With HSE06-D3(BJ)//r²SCAN+rVV10, we obtain for the reaction GeCl4(g) → GeCl3* + Cl* (dissociative adsorption; the two halves go to facing atoms of two dimer rows) at whichever two nearby dimer atoms give the lowest path (bare Ge and bare Ge) on bare Ge(001)-2×1 surface (lateral cell area of 2.56 nm²) (remark: r2SCAN+rVV10 missed its lab check on barriers; a barrierless path may exist) an energy barrier measured from the adsorbed state of 0.20 eV, a transition-state energy relative to the separated reactants of -0.45 eV, an energy barrier of the reverse step of 1.72 eV and a max(Ej − Ei) over all states i and later states j of the reaction path of 0.20 eV.